Calculated properties

Crystal	Space group	Case	Theory	Remark	Result
a free-standing (100) film of 8 cation layers cut from rock salt (Fm-3m) GaN	-	2×2 cell, with 3 H2O taken up on each face per 36 Å² cell	r2SCAN+rVV10	not checked against measurements; it may have no barrier to the lower form; only metastable	energy relative to the bulk wurtzite (P63mc) phase and free H2O at 0 K 711.5 meV per cation; energy above the lowest structure found for this film 515 meV per cation
initially bare Pd(100), after adsorbing 3.3 Cl per nm²	-	1.21 nm² cell	r2SCAN+rVV10	from a provisional projection; its electronic state is in doubt; r2SCAN+rVV10's magnetism here may be an artefact	mean ICOHP of the intact back bonds to Pd before the modification (surface Pd bonded to 1 Cl of the added atoms) -0.94 eV; mean ICOHP of the intact back bonds to Pd after the modification (surface Pd bonded to 1 Cl of the added atoms) -0.87 eV
a free-standing (011) film of 8 cation layers cut from monoclinic (P21/c) Hf0.5Zr0.5O2	-	Hf and Zr in alternate planes, with 1 NH3 taken up on each face per 38 Å² cell	LDA on r2SCAN+rVV10 geometries	not checked against measurements; sensitive to the arrangement of H	magnitude of the difference between its faces' vacuum levels 0.03 eV
aqueous cleavage of the Si-O bond of Si(OH)2-O in the ring Si(OH)2O(Si(OH)2O)3 (a cluster model of SiO2) by water (helped by H3PO4)	-	3 extra explicit H2O, [etchant] = 1 M, associative pathway	ωB97M-V/SMD//B3LYP-D4	this method missed its lab check	Gibbs energy of the product complex relative to the separated reactants (25 °C) 15.7 kJ/mol
clean (10-10) surface of wurtzite ZnO	-	C atom (in C5HF6O2; bonded to O and 2 C; one of 2 alike) of reacted hexafluoroacetylacetone (enol) (split into C5HF6O2 (on Zn) and H (on O)), adsorption density 0.75 nm⁻²	r2SCAN ΔSCF on r2SCAN+rVV10 geometries	not checked against measurements; other products may be lower; less sure, as electrons probably drifted into a level that the hole pulls down	core-level C 1s binding-energy shift (relative to C bonded to O and 2 C in gaseous Hhfac, a mean over 2 such atoms) -1.94 eV; final-state (screening) part of the C 1s shift (relative to C bonded to O and 2 C in gaseous Hhfac, a mean over 2 such atoms) -1.57 eV
the reaction HfHCpN* → HfHN* + (Cp)* on Hf/N-terminated HfN(100)	-	-	harmonic transition-state theory on RPBE//rev-vdW-DF2	DFT didn't follow the whole path	log10 of the forward rate constant in s⁻¹ (200 °C) -4.0; log10 of the forward rate constant in s⁻¹ (300 °C) -1.0; log10 of the forward rate constant in s⁻¹ (400 °C) 1.0; log10 of the backward rate constant in s⁻¹ (300 °C, per site at unit coverages) 7.9
bare θ-TaN(0001), ending in Ta	-	ordered monolayer of the thiol C6H6S (R-SH → RS* + ½ H2, R = phenyl), surface density 4.48 molecules per nm², 2 in each cell	rev-vdW-DF2	this kind of calculation missed its lab check; a ring has leant over, and binds through its carbons	monolayer thickness (from the uncoated surface's top atom to the molecules', not counting H) 4.3 Å
bare InAs(110)	-	Cl atom (in Cl3Ti; bonded to Ti; one of 3 alike) of the adsorbed product of the step TiCl4 → TiCl3* + Cl*, coverage 0.64 per nm²	HSE06 ΔSCF on r2SCAN+rVV10 geometries	its lab check passed, but had no case like this; the product may have lower forms	core-level Cl 2p3/2 binding energy (from the vacuum level of the adsorbate-free surface, calibrated to one measured line) 204.27 eV
reaction Co(iPr-amd)2* → Co(CH3CH(CH3)NC(CH3)NC(CH3)CH3)(iPr-amd)* + H* on Co/Si-terminated CoSi(100) precovered with 10.2 H per nm²	-	1.56 nm² cell, iPr-amd: N,N'-diisopropylacetamidinate	harmonic transition-state theory on RPBE//rev-vdW-DF2	the barrier may be far too high, as the path may not begin at the reactant's lowest pose; may be too fast, as any rise to the separated fragments isn't counted; may be bound too weakly, as this method favours another spin	log10 of the reaction probability per collision from the gas (300 °C, if the layer doesn't block it) -37.1
AlSb (F-43m) with Ge replacing 1.56% of the Sb atoms (2.7×10²⁰ cm⁻³)	-	periodic dopant array, charge state q = 0, cell fixed to the undoped r2SCAN+rVV10 lattice, no SOC	LAK on r2SCAN geometries	the same calculation in HSE06 missed its lab check	calculated change in the band gap (undoped host with as many holes in jellium) 0.007 eV; optical effective mass (undoped host with as many holes in jellium) 0.406 m_e; unscreened plasma energy (undoped host with as many holes in jellium) 0.954 eV
amorphous In-Ga oxide (In:Ga = 3:1)	-	O atom (bonded to 2 In and 1 Ga; 3.27 Å from the defect) at an O vacancy (charge 0; the missing O was bonded to 3 In and 1 Ga; nearest metals In at 1.7 Å, In at 2.0 Å, Ga at 2.4 Å, In at 2.7 Å and In at 3.6 Å)	HSE06 on r2SCAN geometries	such values missed their lab check; a learned potential made the glass	quadrupole coupling C_Q of ¹⁷O 4.48 MHz
[Zn(C$_{10}$H$_8$N$_2$)(H$_2$O)$_4$]2+ in water	-	octahedral, singlet, ligand bound by 2 ring N; ligand, in any protonation state: 2,2′-bipyridine	B3LYP-D4/C-PCM with 12 explicit outer waters	-	mean bond length from Zn to the ligand's ring N 2.149 Å; mean bond length from Zn to water 2.148 Å; number of hydrogen bonds donated to the outer waters 7; number of hydrogen bonds accepted from the outer waters 1
amorphous In-Zn oxide (In:Zn = 2:1)	-	In atom (bonded to 5 O at 2.09 to 2.18 Å), defect-free, quenched sample 3	r²SCAN	such values missed their lab check, which had only other elements; a learned potential made the glass	quadrupole coupling C_Q of ¹¹⁵In -145 MHz; field-gradient asymmetry η 0.35
amorphous In-Ga-O with In:Ga = 1:1	-	O atom (neighbours Ga at 1.88 Å (which has 4 O), Ga at 1.93 Å (4 O), Ga at 1.95 Å (4 O); 2.36 Å from the defect) at an O vacancy holding one H (charge +1; as H on metal; the missing O was bonded to 2 In and 2 Ga; nearest metals Ga at 2.1 Å, In at 2.2 Å, Ga at 2.4 Å, In at 2.9 Å and In at 3.4 Å)	LAK on r2SCAN geometries	such values missed their lab check; a learned potential made the glass; the structure isn't a minimum in HSE06	quadrupole coupling C_Q of ¹⁷O 6.25 MHz; field-gradient asymmetry η 0.27
CoAl	Pm-3m	in tension along [100], other stresses relaxed	r²SCAN	run without spin, though a magnetic state lies lower at the highest stress	distance between the Co-Co neighbours that the load stretches most (at 0% tensile strain) 2.820 Å; distance between the Co-Co neighbours that the load stretches most (at 1% tensile strain) 2.848 Å; distance between the Co-Co neighbours that the load stretches most (at 2.5% tensile strain) 2.890 Å; distance between the Co-Co neighbours that the load stretches most (at 5% tensile strain) 2.961 Å; distance between the Co-Co neighbours that the load stretches most (at 7.5% tensile strain) 3.031 Å; distance between the Co-Co neighbours that the load stretches most (at 10% tensile strain) 3.102 Å
luzonite-type Ga$_{0.75}$Al$_{0.25}$As	-	point defect C$_\text{i}$, ordered alloy	HSE06	a lower state may be missing; this method missed its lab check	transition level above valence band (+1/0) 0.37 eV; transition level below conduction band (+1/0) 1.30 eV; transition level above valence band (0/-1) 1.04 eV; transition level below conduction band (0/-1) 0.63 eV
InAlP$_2$ (P-4m2) with 3.12% of the P sites occupied by S (6.8×10²⁰ cm⁻³)	-	ordered alloy, periodically repeated neutral dopants, lattice constants fixed at the undoped r2SCAN values, no SOC	r²SCAN	not checked against measurements	shift on doping of the lowest level into which the conduction band edge splits -0.116 eV; spectral weight of the lowest level into which the conduction band edge splits 43 %; shift on doping of the second-lowest level into which the conduction band edge splits 0.009 eV; spectral weight of the second-lowest level into which the conduction band edge splits 50 %
sphalerite-type ZnO with 8.33% Li occupancy of the cation sites and a compensating vacancy fraction of 4.17% on the O sites	-	0 GPa, Zn$_{44}$Li$_4$O$_{46}$ quasirandom supercell, single configuration	HSE06 on r2SCAN+rVV10 geometries	not checked against measurements	energy relative to the wurtzite phase 23.0 meV per formula unit
ZrSiO$_4$ (zirconium(IV) silicate)	No. 141	point defect Va$_\text{O}$, net spin moment: 0 μB for charge +2, 1 μB for charge +1	r²SCAN	one charge is never the lowest (negative U); one vibration describes it poorly; such values missed their lab check	Huang Rhys factor (charge +2, from the geometry of charge +1) 33; effective phonon energy (charge +2, along the +2/+1 configuration coordinate) 72 meV; Huang Rhys factor (charge +1, from the geometry of charge +2) 35; effective phonon energy (charge +1, along the +2/+1 configuration coordinate) 45 meV
amorphous In-Ga-Zn-O (In:Ga:Zn = 1:4:1)	-	O atom (bonded to 1 In and 2 Ga; 3.22 Å from the defect) at an O vacancy (charge +2; the missing O was bonded to 3 In and 1 Ga; nearest metals In at 2.4 Å, In at 2.5 Å, In at 2.5 Å, Ga at 2.5 Å and Ga at 3.2 Å)	LAK on r2SCAN geometries	such values missed their lab check; a learned potential made the glass; includes a lasting rearrangement of the glass	quadrupole coupling C_Q of ¹⁷O 6.26 MHz
beta-gallium sesquioxide	-	point defect Se$_\text{O}$, threefold-coordinated O site with two octahedral Ga neighbors, charge state +2, Se relaxed off-site, no free-carrier scattering, 1×10²⁰ defects/cm³	HSE06 (partly with r2SCAN force constants) + T-matrix and Boltzmann transport	the same calculation in r2SCAN missed its lab check on dopants that give free carriers; the longest shear waves are probably too slow	mean phonon-defect scattering rate from the mass change alone (1 THz) 0.067 ns⁻¹
amorphous In-Ga-Zn-O (In:Ga:Zn = 4:1:1)	-	O atom (bonded to 4 In; 3.17 Å from the defect) at an O vacancy with one H 4.0 Å away (charge -1; as H on metal; the missing O was bonded to 4 In; the metals nearest to the vacant site are In at 1.7 Å, In at 1.9 Å, In at 2.0 Å, Zn at 3.7 Å and Ga at 3.8 Å)	LAK on r2SCAN geometries	such values missed their lab check; a learned potential made the glass; metals trap two of the electrons, and in HSE06 such forms are almost never as stable as charge +1	quadrupole coupling C_Q of ¹⁷O -2.09 MHz
polar Pca2₁ phase of Hf$_{0.5}$Zr$_{0.5}$O$_2$ with 18.8 cat.% Ho and compensating vacancies on 4.69% of O sites	-	fully relaxed, one Hf$_{13}$Zr$_{13}$Ho$_6$O$_{61}$ special quasirandom structure (SQS), single-domain, x_1 along the long axis and x_3 along P, with P referenced to fluorite	HSE06	not checked against measurements; the polar phase is strongly distorted; a more distorted form of the stress-free polar phase is lower	elastic constant C11 313 GPa; elastic constant C22 382 GPa; elastic constant C33 373 GPa; elastic constant C23 128 GPa; elastic constant C13 94 GPa; elastic constant C12 126 GPa
splitting of Mo(CH$_2$CHCH$_2$)$_4$* into Mo(CH$_2$CHCH$_2$)$_3$* and CH$_2$CHCH$_2$* on the (110) face of molybdenum with preadsorbed oxygen at 11.4 × 10¹⁴ cm⁻²	-	slab area 1.75 × 10⁻¹⁴ cm² per cell	r2SCAN+rVV10//rev-vdW-DF2	the same calculation in rev-vdW-DF2 missed its lab check on clean surfaces' barriers; the layer has a lower arrangement that the search missed	activation barrier from the adsorbed reactant 1.47 eV; energy of the transition state relative to the gas-phase reactant 0.13 eV
shorted FeCAP made of (001)-oriented Pca21 Hf$_{0.5}$Zr$_{0.5}$O$_2$ and W(110) electrodes	-	8 cation planes thick, ordered alloy, bcc W strained to fit the film, abrupt single-domain model, polarization counted from cubic fluorite, polarized from bottom to top, one added H atom between cation planes 1 and 2 from the bottom, one per 79 Å², neutral cell, planes counted from the interface the polarization points away from	r2SCAN+rVV10	not checked against measurements	mean cation Bader charge in cation plane 1 2.42 e; mean cation Bader charge in cation plane 2 2.66 e; mean cation Bader charge in cation plane 3 2.67 e; mean cation Bader charge in cation plane 4 2.67 e; mean cation Bader charge in cation plane 5 2.67 e; mean cation Bader charge in cation plane 6 2.67 e
TiN	Fm-3m	in shear on (111) along [11-2], other stresses relaxed	r²SCAN	past the first instability in r2SCAN	distance between the Ti-N neighbours that the load stretches most (at 17.5% shear strain) 2.222 Å; distance between the Ti-N neighbours that the load stretches most (at 21% shear strain) 2.248 Å; distance between the Ti-N neighbours that the load stretches most (at 24.5% shear strain) 2.277 Å; distance between the Ti-N neighbours that the load stretches most (at 28% shear strain) 2.307 Å; distance between the Ti-N neighbours that the load stretches most (at 31.5% shear strain) 2.339 Å; distance between the Ti-N neighbours that the load stretches most (at 35% shear strain) 2.373 Å
gas-phase ion-pair formation e⁻ + Mn(OH)(acac) → Mn(OH)⁺ + acac⁻ + e⁻	-	acac: acetylacetonato	PBE0-D3(BJ)//ωB97X-D3(BJ)	not checked against measurements	thermochemical threshold energy at 0 K 9.13 eV
amorphous In-Ga-Zn-O (In:Ga:Zn = 1:3:2)	-	Zn atom (bonded to 4 O; 3.93 Å from the defect) at an O vacancy holding two H (charge +2; as one H on metal and a hydroxyl; the missing O was bonded to 1 Ga and 3 Zn; nearest metals Zn at 1.8 Å, Zn at 1.9 Å, Ga at 2.2 Å, Zn at 2.9 Å and Ga at 3.3 Å)	LAK on r2SCAN geometries	such values missed their lab check; a learned potential made the glass	quadrupole coupling C_Q of ⁶⁷Zn -6.8 MHz
4H-SiC	P63mc	As on Si's site next to Ti on Si's site, 4H polytype, charge 0, spin 1/2, on the hexagonal site of Si and the quasi-cubic site of Si, about Cs symmetry, nucleus: Si with 4 C at 1.84 to 1.91 Å, 3.0 Å from the atom with the most spin	PBEsol on HSE06 geometries	the isotropic part lacks core polarization	isotropic ²⁹Si hyperfine coupling a -52.2 MHz; axial ²⁹Si hyperfine coupling b (A∥ = a + 2b) -0.86 MHz
interstitial H in amorphous In-Mg oxide (In:Mg = 5:1)	-	charge -1, as a hydroxyl whose O is bonded to In at 2.25 Å, In at 2.28 Å, In at 2.30 Å, with the next O 1.91 Å from H	r²SCAN	a learned potential made the glass; this method's wavenumbers just missed their lab check	harmonic O-H stretch wavenumber 3278 cm-1; O-H bond length 0.988 Å; Bader charge of H 0.58 e
C	Fd-3m	Mg on C's site next to Sn on C's site, charge -1, spin 1/2, about C1 symmetry, nucleus: C with 3 C at 1.43 to 1.55 Å and 1 Mg at 1.82 Å, with the most spin	HSE06	-	isotropic ¹³C hyperfine coupling a 164 MHz; axial ¹³C hyperfine coupling b (A∥ = a + 2b) 48.3 MHz; net spin on the atom (in its Voronoi cell) 0.392 electrons; net s spin on the atom (in its PAW sphere) 0.030 electrons; net p spin on the atom (in its PAW sphere) 0.261 electrons
rutile SnO$_2$, clean (110) surface	-	ordered monolayer of the sulfonic acid C8H18O3S (R-SO3H → RSO3* + H*, R = octyl, H* on a surface anion)	rev-vdW-DF2	not checked against measurements; sensitive to the slab's thickness; a small difference, which magnifies errors; at one density or more, not every molecule is bonded to the surface	reaction energy per added molecule (on going from 3.11 to 4.66 per nm², negative if favourable) -1.7 eV